Crystal & System & Method & Remark & Defect-induced increase in the s-electron population of the atom's sphere \\
\hline
low-density a-InGaZnO4 model with ρ = 5.24 g·cm⁻³ & Ga atom (with a share of the trapped electrons; neighbours O at 1.86, 1.87 and 1.91 Å; nearest metal In at 2.64 Å; 2.85 Å from the defect) at interstitial H (charge -1; as a hydroxyl; nearest metals Zn at 2.7 Å, In at 2.8 Å, Ga at 2.8 Å, In at 3.0 Å and Zn at 3.1 Å) & r2SCAN & a learned potential made the glass; metals trap two of the electrons, and in HSE06 such forms are almost never as stable as charge +1; includes a lasting rearrangement of the glass & 0.09 \\